Calculated properties

Calculations on an O atom (bonded to H and C; accepting an H bond from O, donating 2 H bonds to O) of intact adsorbed acetylacetone (enol) on hydroxylated (-111) facet of m-HfO2 bearing 2.3 terminal and 2.3 bridging OH groups plus 2.3 adsorbed H2O per nm² (surface concentration Γ = 0.76 nm⁻²) with r2SCAN ΔSCF on r2SCAN+rVV10 geometries (remark: its lab check passed, but had no case like this; at best metastable, as a reacted form is lower) yield an O 1s BE (vs. E_vac of the adsorbate-free surface, one-point calibration to experiment) of 539.18 eV, a XPS chemical shift of O 1s from the substrate component of 4.44 eV, an O 1s initial-state shift vs. the substrate line of 3.11 eV and a relaxation contribution to the O 1s chemical shift with respect to the substrate peak of 1.33 eV. Calculations on an O atom (in C4H10InO3; bonded to 2 O) of the adsorbed product of the step O-InEt2* + O3 → O-InEt(OOOEt)* (earlier: InEt3 binds at O-H and loses Et as C2H6) on (101) surface of α-cristobalite SiO2 with a single-silanol density of 4.9 nm⁻² (surface concentration Γ = 0.61 nm⁻²) with PBEsol ΔSCF on r2SCAN+rVV10 geometries (remark: its lab check passed, but had no case like this; the product may have lower forms) yield an O 1s BE (vs. E_vac of the adsorbate-free surface, one-point calibration to experiment) of 540.35 eV and a XPS chemical shift of O 1s from the substrate component of 2.41 eV.